Mg₅ZnO₆ (space group P4̄m2, No. 115), (110) surface, 4.0 Å slab
functional: DFT-HSE06
surface energy σ: 1.15 J m⁻²

AgBSe₂, free-standing 2D crystal
functional: DFT-HSE06
computed widest DOS gap near the Fermi level E_F: 2.188 eV
computed energy gap between occupied and unoccupied states: 2.188 eV

Cu2HgSiS3Se (space group Cm), (010) surface, 11.6 Å film
functional: r2SCAN+D3(BJ)
ionization potential (IP): 5.70 eV

ordered Ta₀.₅Nb₀.₅Co₂Al (space group P4/mmm, No. 123)
functional: optPBE-vdW
remark: doubtful: it includes the strain energy of another functional's geometry
mixing energy relative to NbCo₂Al and TaCo₂Al in the Fm3̄m structure: -0.325 meV atom⁻¹

ordered CuAlSe₁.₅Te₀.₅ (space group C2, No. 5), Se-site Bi (BiSe) (site 2 of 2), 1/12 substitution
functional: DFT-r2SCAN
energy of substitution: 2.66 eV

W₃GeSi₅ (space group I4mm, No. 107), (110) surface, 9.1 Å slab
functional: DFT-r2SCAN
mean nearest-neighbor separation: 2.515 Å
slab thickness between the outermost nuclei: 7.361 Å
min. internuclear distance: 2.447 Å

Ca2Cu3AlGe4 (space group P-4m2), neutral Cu-on-Ge antisite (site 1 of 3), 30-atom cell
functional: DFT-PBEsol
density of states within about 0.4 eV of the Fermi energy: 0.278 states/eV per atom

Mn₄ZnGaC₂ (space group P6̄m2, No. 187)
functional: BEEF-vdW
density of states within about 0.2 eV of the Fermi energy: 0.537 states/eV per atom
spin polarisation of the electronic states near the Fermi level: -23.26 %
maximum local spin moment: 2.119 μ_B